Computed values

1. As dangling bond (backed by one Al, one Ga and one In) with added NH2 near the interface of Al2O3 on As-terminated In0.5Ga0.5As(001), in the In0.5Ga0.5As layer, 0.8 Å from its lower arsenic-terminated (001) boundary with Al2O3 (interface 2): HSE06 (remark: one site in one model; the defect moves or rebonds away from this site; the site was built around H, so may be tight; a lower structure may be missing; the passivant also bonds to other atoms; not checked against measurements) passivation energy relative to molecular N2 and H2, EF at In0.5Ga0.5As mid-gap, negative when exothermic -1.07 eV, energy of passivation by NH3 with release of 1/2 H2 (exothermic if negative), Fermi level at mid-gap of In0.5Ga0.5As 0.04 eV
2. O vacancy with added NH near the interface of SiO2 on the polar faces of 4H-SiC (model 3), 0.8 Å into the a-SiO2 from interface 1, (0001) Si face of 4H-SiC in contact with SiO2: r²SCAN (remark: one site in one model; not checked against measurements) passivation reaction energy (negative if exothermic) exchanging atoms with N2 molecules and H2 molecules (Fermi level at mid-gap of 4H-SiC) -1.86 eV, passivation reaction energy (negative if exothermic) from NH3, releasing H2 (Fermi level at mid-gap of 4H-SiC) -0.87 eV